Computed values

crystal & system & theory & remark & EB(Hf 4f7/2) (adsorbate-free surface E_vac = 0, calibrated to one experimental line) [eV] \\
\hline
hydroxyl-covered monoclinic HfO2(-111) with OH densities of 2.3 nm⁻² (terminal) and 2.3 nm⁻² (bridging) & surface Hf atom (bonded to 7 O; 1.5 Å below the adsorbate-free surface's top heavy atom) beside reacted Ta(NtBu)(NEt2)3 (turned into C16H40N4Ta (with H from the slab, on O)), coverage 0.57 per nm² & r2SCAN ΔSCF on r2SCAN+rVV10 geometries & its lab check passed, but had no case like this; its calibration, in a metal, may not carry over; other products may be lower; less sure for a transition metal in a compound & 21.12 \\